First-principles data

According to PBE, C3 N1 Zr4 (Pm-3m, no. 221) has an E_mix (ref. ZrN and ZrC, both Fm-3m) of -39.77 meV/atom.